Simulation summary

Formula	Space group	Case	Method	Remark	Result
bare Cu2O(111)	-	N atom (in C5H8N2; bonded to 3 C; one of 2 alike) of reacted 1,3-dimethylimidazol-2-ylidene (turned into C5H8N2O (with O from the slab, with no bond to the surface)), coverage 0.81 per nm²	r2SCAN ΔSCF on r2SCAN+rVV10 geometries	not checked against measurements; another termination may be more stable; the surface is metastable, as it has a lower form; includes a rearrangement of the slab; other products may be lower	initial-state part of the N 1s shift (relative to N bonded to 3 C in gaseous IMe) 1.94 eV
zinc-blende GaAs	F-43m	Be on Ga's site next to a vacancy of Ga, charge -1, Cs symmetry, local vibrational mode: the highest of 3	PBEsol at r2SCAN's lattice	the ground state's spin is unsure	vibrational wavenumber in the harmonic approximation using a cell with 64 sites and a single k point 449 cm^-1
clean (10-10)-oriented GaN surface	-	surface Ga atom (bonded to 3 N, and to O of the adsorbate; 0.1 Å below the adsorbate-free surface's top heavy atom) beside intact adsorbed H2O2, surface concentration Γ = 1.01 nm⁻²	HSE06 ΔSCF on r2SCAN+rVV10 geometries	its lab check passed, but had no case like this; at best metastable, as a reacted form is lower	Ga 2p3/2 core-level shift with respect to the substrate line 0.53 eV
thermal ALD of Mo5Si3 on its own Si-terminated (110) face with Mo(N(CH3)2)4 in the first half-cycle and SiH4 in the second	-	doses: 10 Pa for 2 s then 100 Pa for 10 s, with 5 s purges	a mean-field microkinetic model on optB88-vdW//rev-vdW-DF2 (worse than guessing on published processes)	this model missed its lab check; growth from the precursor alone may be false; the model has no sink for the precursor's carbon, so any that stays limits growth; saturation is unsure, as dense layers rebuild the surface; no growth of Mo5Si3, with solid SiC favoured; that may be false, as this functional puts deposition too far uphill	net Mo growth per cycle at 100 °C 0.00 atoms/nm²; net Si growth per cycle at 100 °C 0.00 atoms/nm²
decomposition of surface-bound CH3C(CH)(CH2)NH2 to surface-bound CH3C(C)(CH2)NH2 and hydrogen adatom on Pt(111)	-	-	optB88-vdW//rev-vdW-DF2	not checked against measurements	reaction energy with each species adsorbed separately 0.15 eV
gas-phase oxidative addition Ir(MeCp) + GeH4 → IrH(GeH3)(MeCp)	-	-	PW6B95-D3(BJ)//ωB97X-D3(BJ)	the same calculation in ωB97M-V missed its lab check on transition metals' reaction enthalpies; strong spin-orbit coupling is left out	ΔH_rxn at 298 K -303.1 kJ/mol
Ge4SeS3	P-1, triclinic	Si_Se, ordered alloy, under the most favorable growth conditions for the defect, Δμ_Si = -1.06 eV and Δμ_Se = -0.48 eV relative to the elemental phases	r2SCAN+rVV10 with HSE06 band edges	not converged with the cell's size; not checked against measurements	charge-state -1 formation energy (EF at the VB maximum) 3.82 eV
free-standing TiO2(110) thin film (rutile, P42/mnm, 6 cation layers)	-	2×1 supercell, non-passivated, 1 Ca_Ti and 1 V_O in each 38 Å² cell, dopants placed in the interior (middle) layers	one-shot HSE06 on r2SCAN+rVV10 orbitals and geometries	not checked against measurements; the k-mesh can miss a band edge	depth of the valence band maximum below the higher of the two surface vacuum levels 8.46 eV; ionization potential (IP) at the face with the lower vacuum level 8.08 eV
fluorinated m-HfO2(001) with 7.6 bridging F/nm²	-	Cl atom (bonded to Cl) of intact adsorbed Cl2, surface concentration Γ = 0.95 nm⁻²	PBEsol ΔSCF on r2SCAN+rVV10 geometries	not checked against measurements; one of several forms of this termination; the surface is metastable, as it has a lower form; less sure, as electrons probably drifted into a level that the hole pulls down	Cl 2p3/2 BE shift (reference: Cl attached to Cl in Cl2 vapor) -2.17 eV
SiH3CH3(ads) → SiH2CH3(ads) + H(ads) on Mo3Si(110) (Si termination, F precoverage 17.7 nm⁻²)	-	in-plane cell area 1.35 nm²	RPBE//rev-vdW-DF2	the surface itself rearranges; the layer rearranges into a higher form than its reference, and a lower one may exist; it binds differently on the clean surface	change in apparent activation energy relative to the clean surface, both measured from the gas phase 3.71 eV
acetylacetone (enol) adsorbed on bare β-Si3N4(10-10)	-	coverage 0.76 per nm², reacted: split into C5H7O2 (on Si) and H (on N), 1 O-H bond opened	HSE06-D3//r2SCAN+rVV10	not checked against measurements; other products may be lower	adsorption energy of the reacted state relative to the gas-phase molecule (negative if exothermic) -5.94 eV
periclase (MgO)	-	Hf_Mg, net spin moment: 0 μB for charge +2, 1 μB for charge +1	DD-r2SCAN + one-dimensional multiphonon theory with HSE06 coupling	the carrier changes its orbital on the way; from an extrapolated curve; other routes probably dominate; such values missed their lab check badly, and real capture can be far faster	electron capture cross-section σn at 300 K via direct multiphonon emission, defect charge q = +2 before capture 3.8e-17 cm²
SiO2(101) (α-cristobalite, 4.9 single silanols/nm²)	-	band of the antisymmetric In-O stretch of OH bonded to In (one mode per cell) at the reacting site before the step In-O-H* + HfCl4 → In-O-HfCl3* + HCl (earlier: InMe3 binds at O-H and loses Me as CH4, then H2O replaces the grafted group's Me with OH, releasing CH4 (twice)), in-plane cell area of 1.6 nm²	DFT (PBEsol)	not checked against measurements	IIR per cell (E ⊥ surface) 0.7 km/mol
the reaction MoO2I2* → MoOI2* + O* on Mo(110) precovered with 10.7 CO per nm²	-	1.12 nm² cell	harmonic transition-state theory on optB88-vdW//rev-vdW-DF2	the same calculation in rev-vdW-DF2 missed its lab check on clean surfaces' barriers; the saddle has no imaginary mode on a rigid slab; may be too fast, as any rise to the separated fragments isn't counted	log10 of the reactive sticking coefficient at 300 °C, neglecting site blocking by the layer -1.8
Si(100)(2×1) with two H atoms per dimer (one on each Si)	-	etch step (*O)(*Si)(*SiH)SiH + HCl(g) → (*O)(*SiH)SiHCl + *SiH (HCl breaking the Si-Si back bond; O inserted in one of its back bonds), simulation cell of 1.18 nm²	HSE06-D3(BJ)//r2SCAN+rVV10 with a ωB97M-V cluster correction	r2SCAN+rVV10 missed its lab check on barriers	E(TS) − E(adsorbed reactants) 1.67 eV
4H-SiC	-	Be_Si–Be_Si complex, S = 1/2 defect in 4H, Q = -1, occupying two Si_h sites, ~C1 symmetry	r2SCAN on HSE06 geometries	-	total beryllium spin population 0.06 electrons; total carbon spin population 0.91 electrons; total silicon spin population 0.03 electrons
ZrSi2	Cmcm	Cu on Zr's site	optB86b-vdW on r2SCAN geometries	not checked against measurements	solution energy of Cu relative to bulk Cu and bulk Zr 3.61 eV
In-Ga-O in the amorphous phase (In:Ga at. ratio 1:5)	-	Ga atom (bonded to 4 O; to 5 O without the defect; 3.81 Å from the defect) at an O vacancy (charge +2; the missing O was bonded to 4 Ga; nearest metals Ga at 2.2 Å, Ga at 2.3 Å, Ga at 3.1 Å, Ga at 3.1 Å and Ga at 3.1 Å)	LAK on r2SCAN geometries	such values missed their lab check; a learned potential made the glass; includes a lasting rearrangement of the glass	⁷¹Ga quadrupolar coupling constant C_Q -21.2 MHz
InSb (F-43m) at a substitutional Mg doping level of 9.0×10²⁰ cm⁻³ (In-site dopant fraction x = 6.25%)	-	periodically arranged neutral impurities, cell dimensions from r2SCAN+rVV10 for the undoped crystal, no spin-orbit interaction	TASK on r2SCAN geometries	not checked against measurements	hole Fermi energy measured down from the top of the valence band 0.303 eV; E_CBM − EF 0.894 eV
Ge on Hf's site near the interface of amorphous HfO2 on amorphous SiO2	-	0.1 Å into the amorphous HfO2 from interface 2, at a site bonded to 7 O	hybrid DFT (HSE06)	one site in one model	total spin moment in charge state 0 0.00 μ_B; distance from the Ge atom to its nearest bonded neighbor, O, in the 0 charge state 1.721 Å; IAO-based partial atomic charge on Ge at total charge 0 1.61 e
reaction Ru(Me-amd)2(CO)2* + O* → Ru(Me-amd)(CO)2* + CH3NC(CH3)(O)NCH3* on Ru(0001)	-	Me-amd: N,N'-dimethylacetamidinate	r2SCAN+rVV10//rev-vdW-DF2	the same calculation in rev-vdW-DF2 missed its lab check; the saddle is only one stage's, and another may be higher; the barrier may be far too high, as the path may not begin at the reactant's lowest pose; DFT didn't follow the whole path	E_act vs. separately adsorbed reactants 2.54 eV
gaseous InBr3(thf)	-	name: tribromo(tetrahydrofuran)indium	binary-encounter-Bethe (BEB) theory on Hartree-Fock orbitals with an ωB97M-V threshold	this method missed its lab check	peak electron-impact TICS 26.0 Å²
a-SiO2 (1 OH per 6 Si, Si36O75H6 supercell)	-	reaction Si-O + HBr → Si-Br + H-O of one molecule with one Si-O bond, at the bond with the most stable TS found	r2SCAN+rVV10	barely checked against measurements; the glass is a bond-switching model; probably about 0.2 eV too low, to judge by coupled cluster on molecules; a higher saddle may lie on the way	activation energy relative to the molecule's lowest-energy state next to the bond 1.13 eV
the aqueous cleavage of the Si-N bond of Si(NH2)2F-N(SiH3)2 (a cluster model of silicon nitride) by OH⁻ with N(CH3)4⁺	-	3 further explicit waters, etchant at 1 mol/L, its parts already together, associative path	LC-ωPBE-D3(BJ)/SMD//B3LYP-D4	this method missed its lab check	ΔGRC relative to isolated reactants (T = 25 °C) 32.7 kJ/mol; activation free energy ΔG‡ from the isolated reactants to TS1 at 25 °C (H transfer with formation of the Si-O bond) 46.9 kJ/mol; G_rel of the intermediate (adduct, 25 °C, separated reactants as reference) -11.6 kJ/mol; free energy of the second transition state (Si–N bond breaking and hydrogen transfer) with respect to the isolated reactants at 25 °C 47.2 kJ/mol; G(product complex) − G(separated reactants) at 25 °C -26.9 kJ/mol
bare hexagonal La2O3(0001) surface	-	Si atom (in C3H9Si; bonded to 3 C, and to O of the surface) of reacted SiMe3Cl (split into C3H9Si (on O) and Cl (on La)), surface concentration Γ = 0.83 nm⁻²	r2SCAN on r2SCAN+rVV10 geometries	other products may be lower	Bader charge on Si in the ground state 2.90 e
solid Al2(C8H15N2)2(Et)4 (C8H15N2 has SMILES CCC(C)N=C1CCC[N-]1)	-	crystalline molecular solid, P21/c symmetry, primitive-cell Z = 2	PBE0-D4//rev-vdW-DF2	the same calculation in rev-vdW-DF2 missed its lab check on differences between like compounds; melting and decomposition are ignored; this method overstates metal-organics' vapor pressures, on average over tenfold	log10 VP (Pa, 25 °C) -2.1; log10 VP (Pa, 100 °C) 2.1; log10 VP (Pa, 150 °C) 4.1; log10 VP (Pa, 200 °C) 5.6; sublimation point at 1 Torr 373 K
CuAl2	I4/mcm, tetragonal	C16 structure, uniaxial tension along [001], all other stress components relaxed	DFT (PBEsol)	the same calculation in r2SCAN missed its lab check; the structure may change to another form before the highest stress; the functionals may not fail in the same way	theoretical tensile strength, taken at the first true-stress peak 8.38 GPa
rutile TiO2	P42/mnm, tetragonal	Pd_Ti, net spin moment: 0 μB for charge 0, 1 μB for charge -1	DD-r2SCAN + one-dimensional multiphonon theory with HSE06 coupling	depends on the cell's size; the host also self-traps holes; other routes probably dominate; such values missed their lab check badly, and real capture can be far faster	direct multiphonon hole capture cross-section at 300 K, charge state -1 6.2e-21 cm²
HfZrO4	Pc, monoclinic	Pt_Hf, ferroelectric orthorhombic phase with alternating (001) planes of Hf and Zr, q = -4	DFT (r2SCAN)	-	atoms-in-molecules (AIM) charge of one oxygen atom 3.1 Å from the defect's center -1.27 e; atoms-in-molecules (AIM) charge of one hafnium atom 3.2 Å from the defect's center 2.55 e; atoms-in-molecules (AIM) charge of one oxygen atom 3.2 Å from the defect's center -1.32 e; atoms-in-molecules (AIM) charge of one zirconium atom 3.3 Å from the defect's center 2.58 e; atoms-in-molecules (AIM) charge of one oxygen atom 3.5 Å from the defect's center -1.34 e; atoms-in-molecules (AIM) charge of one oxygen atom 3.6 Å from the defect's center -1.34 e
gaseous Pt(OH)(acac)	-	name: (acetylacetonato)(hydroxo)platinum	ωB97M-V without VV10//ωB97X-D3(BJ)	-	total dipole moment 4.99 D
InGaAs2	-	lattice As atom given an initial recoil energy, zinc blende, CuAu-type order, NN shell 2 Ga + 2 In, N = 144 atoms, 0 K, recoil at ~3° to [-1-1-1] and 2° to the nearest bond, impact parameter 0.1 Å w.r.t. the In atom 2.6 Å ahead, one trajectory, E_recoil = 11.9 eV	DFT (r2SCAN)	not checked against measurements	excess potential energy ΔE_pot over the pristine lattice at the trajectory's highest-energy snapshot 9.76 eV
gaseous Co(CO)(NO)(NCMe)	-	name: (acetonitrile)(carbonyl)(nitrosyl)cobalt	r2SCAN-D4//ωB97X-D3(BJ)	not checked against measurements	anion VDE (rearranged anion structure) 1.93 eV